Computed values

r2SCAN+rVV10 predicts that AsMe3 adsorbed on α-cristobalite SiO2(101) with 4.9 single silanols per nm² (coverage 0.61 per nm², intact) has a net Bader charge of the adsorbate of 0.09 e and a vacuum level shift ΔE_vac due to adsorption of -0.37 eV.
HSE06 on r2SCAN geometries predicts that an O atom (bonded to 2 In and 1 Zn at 1.97 to 2.14 Å) in InGaZnO4 quenched into the amorphous state at 3 K ps⁻¹ (non-defective cell, melt-quench realization 7) (remark: such values missed their lab check; a learned potential made the glass; the sign means little, as η is near 1) has a C_Q(¹⁷O) of -4.03 MHz.
optB88-vdW//r2SCAN+rVV10 gives a full inhibitor layer of aniline (bound by aniline → aniline*) on amorphous HfO2 with 6.7 F per nm² (1.19 nm² cell, 3.3 molecules per nm²) (remark: r2SCAN+rVV10 missed its lab check on layers' densities and losses; one patch of a glass that a learned potential made; the slab has a lower form) an average reaction energy per molecule of -1.46 eV and a re-adsorption reaction energy of the least strongly bound molecule of -1.13 eV.
transition-state theory on r2SCAN+rVV10 gives the reaction SiH2Cl2(g) → SiHCl2* + H* (dissociative adsorption) at facing atoms of two dimer rows (bare Si and bare Si) on bare silicon (001) wafer surface, 2×1 reconstructed (slab model with a 2.36 nm² lateral cell) (remark: this method missed its lab check on barriers; a state with two lone dangling bonds may have a lower, spin-polarized form) a lg(r/s⁻¹) per free surface site, gas → TS, 1 Torr, 400 °C of 3.0, a lg(r/s⁻¹) per free surface site, gas → TS, 1 Torr, 600 °C of 2.6, a lg(r/s⁻¹) per free surface site, gas → TS, 1 Torr, 800 °C of 2.4, a lg(r/s⁻¹) per free surface site, gas → TS, 1 Torr, 1000 °C of 2.2, a log k (base 10, s⁻¹) referenced to the adsorbed state, T = 400 °C of 11.6 and a log k (base 10, s⁻¹) referenced to the adsorbed state, T = 600 °C of 11.7.
r2SCAN ΔSCF on r2SCAN+rVV10 geometries gives a C atom (in C8H22MoN4; bonded to 2 H and N, and to 3 W of the surface; one of 2 alike) of reacted Mo(NMe2)4 (split into C8H22MoN4 (on W) and 2 × H (on W)) on uncovered (110) face of tungsten (adsorbed at a surface density of 0.88 × 10¹⁴ per cm²) (remark: its lab check passed, but had no case like this; other products may be lower) a C 1s binding energy (referenced to the Fermi level, calibrated to one measured line) of 285.08 eV.
HSE06-D3(BJ)//r2SCAN+rVV10 predicts that the etch step (*Ge)2(*GeCl)GeCl + Cl(g) → (*Ge)(*GeCl)GeCl2 + *Ge• (Cl• breaking the Ge-Ge back bond) on Ge(100)(2×1)-Cl, one Cl atop each dimer atom (periodic surface cell, 1.28 nm² in area) (remark: not checked against measurements; its electronic state is in doubt; without the halogen atom's spin-orbit coupling) has a best-site reaction energy, ΔEr, with the separated reactants as the zero of energy of -1.37 eV.
r²SCAN predicts that the point defect Sr_Si in 3C-silicon carbide (F-43m) has a QTAIM charge of the Sr atom with the defect in the +1 charge state of 1.37 e, a QTAIM charge of the Sr atom with the defect in the 0 charge state of 1.32 e and a QTAIM charge of the Sr atom with the defect in the -1 charge state of 1.29 e.
harmonic transition-state theory on r2SCAN+rVV10//rev-vdW-DF2 predicts that the reaction Ru(EtCp)(dmpd)* + O* → Ru(cyclo[C(CHCH3)CHCHCHCH])(dmpd)* + OH* on Ru(0001) (dmpd: 2,4-dimethylpentadienyl) (remark: the same calculation in rev-vdW-DF2 missed its lab check on barriers; no saddle, and the path may rise further) has a log10 of the reverse rate constant in s⁻¹ at 300 °C, per site at unit coverages of -19.4.